{"formula": "GaP (gallium phosphide)", "case": "Ga-on-P antisite defect, charge -1, spin 1/2, about Cs symmetry, nucleus: P with 4 Ga at 2.35 to 2.41 Å, 3.78 Å from the atom with the most spin, mean of 2 alike", "xc": "r²SCAN on HSE06 geometries", "remark": "the isotropic part lacks core polarization", "³¹P isotropic hyperfine interaction a_iso [MHz]": 75.2, "anisotropic part of the ³¹P hyperfine tensor, (A∥ − a_iso)/2 [MHz]": 16.5}